Within PBEsol+SOC, lanthanum platinum palladium phosphide (La2PtPdP2) (P-6m2) is found to have a DOS within ~0.2 eV of EF of 0.367 states/eV per atom.

intermetallic Ta2Mo (P4/nmm) was studied in DFT-HSE06, where its DOS within ~0.2 eV of EF equals 0.742 states/eV per atom, its Voigt–Reuss–Hill shear modulus equals 91.82 GPa, its E_VRH equals 242.7 GPa, its elastic modulus C11 equals 374.6 GPa, its elastic modulus C12 equals 162.8 GPa and its elastic modulus C13 equals 159.4 GPa.

NbWS2Te2 (P-6m2) (on the lattice of TiWS2Te2) was studied in DFT-PBEsol, where its DOS within ~0.2 eV of EF equals 0.793 states/eV per atom.

Within DFT-HSE06, intermetallic TiRu2 (Cmcm) is found to have a DOS within ~0.2 eV of EF of 0.707 states/eV per atom.

Within rVV10, MoSbBi (I4/mmm) (+1.5% biaxial strain in the (001) plane, other dimensions held) is found to have a DOS within ~0.2 eV of EF of 0.592 states/eV per atom, an E_strained − E_unstrained of 5.052 meV/atom and a half-trace of the in-plane stress tensor (compression negative) of 2.017 GPa.

ordered ScP0.5As0.5 (R-3m) was studied in optB88-vdW, where its DOS within ~0.2 eV of EF equals 0.133 states/eV per atom.

Within r2SCAN-L, scandium oxide (Sc6O) (P-31m) (-4.5% [0001] uniaxial strain) is found to have a DOS within ~0.2 eV of EF of 1.389 states/eV per atom, an E_strained − E_unstrained of 17.59 meV/atom and a uniaxial normal stress (compression negative) of -5.763 GPa.

Within DFT-r2SCAN, intermetallic Ir2Cu2Rh (C2/m) is found to have a DOS within ~0.2 eV of EF of 0.929 states/eV per atom.

LaIrGa5 (P4/mmm) was studied in WC, where its DOS within ~0.2 eV of EF equals 0.322 states/eV per atom.

Within BLYP, intermetallic TaW (Cmmm) is found to have a DOS within ~0.2 eV of EF of 0.776 states/eV per atom and an average vF of 6.295 10⁵ m/s.

Within v2-sregTM, intermetallic CrIr3 (Pm-3m) (+0.75% (110) biaxial strain) is found to have a DOS within ~0.2 eV of EF of 0.712 states/eV per atom, an average vF of 5.561 10⁵ m/s, a spin polarisation of the electronic states near the Fermi level of 42.97 % and a maximum local spin moment of 2.007 μ_B.

Within DFT-HSE06, intermetallic YZrZn2 (Amm2) is found to have a DOS within ~0.2 eV of EF of 0.856 states/eV per atom and an average vF of 2.668 10⁵ m/s.

Within r2SCAN+D3(BJ)-ATM+SOC, Rh3Cd2Sb (P-3m1) is found to have a DOS within ~0.2 eV of EF of 0.613 states/eV per atom.

intermetallic PtCd5 (Cmmm) was studied in mBEEF, where its DOS within ~0.2 eV of EF equals 0.281 states/eV per atom.

intermetallic CuAl (Cmme) was studied in rVV10 (remark: doubtful), where its DOS within ~0.2 eV of EF equals 0.273 states/eV per atom.

Pd2Cu3 (C2/m) was studied in AM05, where its DOS within ~0.2 eV of EF equals 0.324 states/eV per atom.

intermetallic Hf3WAl2 (P-3m1) was studied in SCAN, where its DOS within ~0.2 eV of EF equals 0.244 states/eV per atom.

Within DFT (LDA), TiIn (P4/mmm) (on the lattice of MnIn) is found to have a DOS within ~0.2 eV of EF of 0.683 states/eV per atom and an average vF of 4.091 10⁵ m/s.

intermetallic Ir2MnGa (P4/mmm) was studied in DFT-r2SCAN, where its DOS within ~0.2 eV of EF equals 0.520 states/eV per atom, its average vF equals 3.835 10⁵ m/s, its spin polarisation of the electronic states near the Fermi level equals 76.08 % and its maximum local spin moment equals 3.907 μ_B.

intermetallic CaY3 (P-6m2) was studied in DFT-HSE06, where its DOS within ~0.2 eV of EF equals 1.112 states/eV per atom and its average vF equals 1.684 10⁵ m/s.

scandium indium nitride (Sc2InN) (P6_3/mmc) (constrained to the Y2InN lattice) was studied in LAK, where its DOS within ~0.2 eV of EF equals 0.628 states/eV per atom.

Within DFT-PBEsol, hafnium niobium nitride (Hf2Nb2N3) (I4/mmm) is found to have a DOS within ~0.2 eV of EF of 0.426 states/eV per atom, a Voigt–Reuss–Hill shear modulus of 146.1 GPa, an E_VRH of 370.2 GPa, an elastic modulus C11 of 560.6 GPa, an elastic modulus C12 of 99.40 GPa and an elastic modulus C13 of 145.7 GPa.

Ti3Cu2 (I4/mmm) was studied in optPBE-vdW, where its DOS within ~0.2 eV of EF equals 1.112 states/eV per atom, its Voigt–Reuss–Hill shear modulus equals 51.48 GPa, its E_VRH equals 135.3 GPa, its elastic modulus C11 equals 166.2 GPa, its elastic modulus C12 equals 94.02 GPa and its elastic modulus C13 equals 104.3 GPa.

Within r2SCAN+SOC, intermetallic RhIr2Al4 (R-3m) (constrained to the RhCo2Al4 lattice) is found to have a DOS within ~0.2 eV of EF of 0.358 states/eV per atom.